Computed values

Within hybrid DFT (HSE06), the (Ga_Si + Ga_Si) complex in silicon (charge -1, spin 1/2, about D3d symmetry, nucleus: Si with 4 Si at 2.35 to 2.36 Å, 3.75 Å from the atom with the most spin, mean of 6 alike) (remark: the isotropic part lacks core polarization) is found to have a ²⁹Si HFC A_xx (principal value of smallest magnitude) of -14.5 MHz, a middle principal silicon-29 HFC value by magnitude of -15.1 MHz and a ²⁹Si HF tensor principal value A_ii (largest in magnitude) of -26.4 MHz.
The (N_i + O_i) complex in 4H-silicon carbide (4H polytype, charge 0, spin 1/2, about Cs symmetry, nucleus: Si with 1 O at 1.81 Å, 1 N at 1.83 Å and 3 C at 1.88 to 1.92 Å, 1.83 Å from the atom with the most spin) was studied in hybrid DFT (HSE06) (remark: this charge is never the stable one; the isotropic part lacks core polarization), where its ²⁹Si HFC A_xx (principal value of smallest magnitude) equals 19.5 MHz, its middle principal silicon-29 HFC value by magnitude equals 19.8 MHz and its ²⁹Si HF tensor principal value A_ii (largest in magnitude) equals 22.3 MHz.
The (V_N + H_i) complex in beta-silicon nitride [P6_3/m] (charge -1, spin 1/2, on the N site with 3 Si at a mean 1.74 Å, about C1 symmetry, nucleus: Si with 4 N at 1.71 to 1.74 Å, 5.48 Å from the atom with the most spin) was studied in hybrid DFT (HSE06) (remark: this charge is never the stable one; the isotropic part lacks core polarization), where its ²⁹Si HFC A_xx (principal value of smallest magnitude) equals -33.9 MHz, its middle principal silicon-29 HFC value by magnitude equals -34.0 MHz and its ²⁹Si HF tensor principal value A_ii (largest in magnitude) equals -40.1 MHz.